1. Al2CuMg in Cmcm, (100) top surface, current along [001], single crystal with fully diffuse surfaces: r²SCAN + a Boltzmann size-effect model (remark: not checked against measurements; its bulk resistivity comes from a calculation that missed its lab check) square-wire resistivity at 295 K (5 nm wide) 20.1 μΩ cm, square-wire resistivity at 295 K (10 nm wide) 12.9 μΩ cm, square-wire resistivity at 295 K (20 nm wide) 9.09 μΩ cm
2. bare β-Si3N4(0001), band of the C-H stretch of CH2 bonded to C and N (the 3rd highest in wavenumber of 3 such; one mode per cell) at the reacting site after the step Hf(NEtMe)4 → Hf(NEtMe)3* + NEtMe*, 1.5 nm² cell: r²SCAN+rVV10 (remark: such values missed their lab check in r2SCAN+rVV10; the product may have lower forms) harmonic wavenumber 2858 cm-1, anharmonic wavenumber (Morse estimate) 2710 cm-1, harmonic wavenumber with D in place of H 2088 cm-1
3. nickel monosilicide in Pnma, off-center substitutional O at the Si site: DFT (PBEsol) (remark: not checked against measurements) formation energy relative to that of O's most stable site (extreme Ni-rich limit, where a native defect costs no energy) 0.00 eV, formation energy relative to that of O's most stable site (extreme Si-rich limit, where a native defect costs no energy) 3.94 eV, formation energy relative to that of O's most stable site (chemical potentials midway between their two extremes) 1.87 eV
4. magnesium- and silicon-codoped wurtzite AlN, with 8.33% and 8.33% of cation sites occupied, respectively, (0001) film, in-plane biaxial strain +3%, a single quasi-random Al40Mg4Si4N48 configuration: r²SCAN+rVV10 (remark: not checked against measurements) static permittivity perpendicular to c (at fixed strain) 8.59, static permittivity along c (at fixed strain) 9.95
5. Ba-Tl compound BaTl4 in C2/m, r2SCAN-relaxed structure, b < c < a: r²SCAN with spin–orbit coupling product ρλ of resistivity and mean free path (constant mean free path, from the conductivity's mean over directions) 42.2 ×10⁻¹⁶ Ω m²
6. non-crystalline Ga-Zn oxide of metal composition Ga:Zn = 1:1, Ga atom (bonded to 4 O and 1 H; to 4 O without the defect; 2.18 Å from the defect) at interstitial H (charge -1; as H on metal; nearest metals Ga at 1.6 Å, Ga at 2.2 Å, Ga at 3.0 Å, Zn at 3.1 Å and Zn at 3.3 Å): LAK on r²SCAN geometries (remark: such values missed their lab check; a learned potential made the glass; usually not the lowest form at this charge) quadrupole coupling C_Q of ⁷¹Ga 26.7 MHz
7. surface dissociation step CH3OH* + * → CH3O* + H* on Al/Ir-terminated IrAl(110): harmonic transition-state theory on optB88-vdW//rev-vdW-DF2 (remark: the same calculation in rev-vdW-DF2 missed its lab check on barriers) log10 of the forward rate constant in s⁻¹ (200 °C) 9.6, log10 of the forward rate constant in s⁻¹ (300 °C) 10.2, log10 of the forward rate constant in s⁻¹ (400 °C) 10.6, log10 of the backward rate constant in s⁻¹ (300 °C, per site at unit coverages) 3.3, log10 of the reaction probability per collision from the gas (300 °C) -0.1
8. pristine Ru(0001), HfCl4 adsorbed on a full inhibitor layer of ethanethiol (bound by EtSH → C2H5S* + ½ H2; 6.3 per nm²), 1.57 nm² periodic slab, gas held at 10 Pa: transition-state theory on r²SCAN+rVV10 (remark: not checked against measurements; with estimated vibrations) log10 of the equilibrium fractional coverage by the intact molecule, ignoring reactions (250 °C) -9.5
9. pseudomorphic Ti/Pd(100): rev-vdW-DF2 (remark: the same calculation in r2SCAN+rVV10 missed its lab check on wetting) energy per atom to add monolayer 1 from the unstrained bulk metal (negative if it wets) -0.44 eV, energy per atom to add monolayer 2 from the unstrained bulk metal -0.34 eV, energy per atom to add monolayer 3 from the unstrained bulk metal 0.09 eV, change in surface energy from the first monolayer, against the bulk metal -0.93 J/m², binding energy per atom of the first monolayer against free atoms (positive if bound) 5.83 eV, energy per atom to bury the first monolayer under the substrate's top layer -1.43 eV
10. clean RuAl(110) surface, surface Ru atom (bonded to 6 Al and 4 Ru, and to Ti of the adsorbate; 0.1 Å below the adsorbate-free surface's top heavy atom) beside reacted TiCl4 (split into Cl3Ti (on Al and Ru) and Cl (on Al and Ru)), surface coverage 1.00 nm⁻²: PBEsol ΔSCF on r²SCAN+rVV10 geometries (remark: its lab check passed, but had no case like this; other products may be lower) core-level Ru 3d5/2 binding-energy shift (relative to the substrate's own line) 0.43 eV
11. O vacancy with added F near the interface of Al2O3 on Al0.25Ga0.75N(0001), depth 0.8 Å in a-Al2O3 from interface 1 with the Ga face (0001) of Al0.25Ga0.75N: HSE06 hybrid DFT (remark: one site in one model; a nearby site is lower; a lower state of another sort isn't counted; a lower structure may be missing; not checked against measurements) binding energy (positive if bound) relative to a free F atom (Fermi level at the VBM of Al0.25Ga0.75N) 3.99 eV, binding energy (positive if bound) relative to a free F atom (Fermi level at mid-gap of Al0.25Ga0.75N) 5.85 eV
12. the gas-phase reaction Pt(MeCp)HMe2 → Pt(MeCp)Me + CH4: ωB97M(2)//PBE0-D3(BJ) (remark: not checked against measurements; a ground state's spin is unsure) reaction enthalpy at 298 K 107.2 kJ/mol
13. amorphous In-Ga-Zn oxide (In:Ga:Zn = 3:1:1), O atom (bonded to 2 In and 2 Zn; 2.69 Å from the defect) at an O vacancy holding one H (charge +1; as H on metal; the missing O was bonded to 2 In and 1 Zn; nearest metals In at 1.8 Å, Zn at 1.9 Å, In at 2.1 Å, In at 3.3 Å and Zn at 3.4 Å): LAK on r²SCAN geometries (remark: such values missed their lab check; a learned potential made the glass; includes a lasting rearrangement of the glass) quadrupole coupling C_Q of ¹⁷O -2.14 MHz
14. 3C-carborundum in F-43m, sodium at an interstitial site (Na_{i}), defect charge of +1: HSE06 hybrid DFT on-site force constant of Na (in any direction) 27.3 eV/Å²
15. HfO2 in the polar orthorhombic Pca2_1 phase, (001) film, equibiaxial strain +3% (tensile positive): DFT-LDA (remark: not checked against measurements) calculated band gap 4.38 eV
16. gaseous Si(nBu)Cl2, name: butyldichlorosilicon: ωB97X-D3(BJ) Hirshfeld charge on the Si atom 0.28 e, Hirshfeld charge on the butyl ligand -0.01 e, Hirshfeld charge on each Cl atom -0.13 e, Hirshfeld spin population on the Si atom 0.67, Hirshfeld spin population on the butyl ligand 0.13, Hirshfeld spin population on each Cl atom 0.10